Calculated properties

Within HSE06, InGa5N2As4 in Pm is found to have a calculated ε(lowest unoccupied) − ε(highest occupied) of 0.000 eV.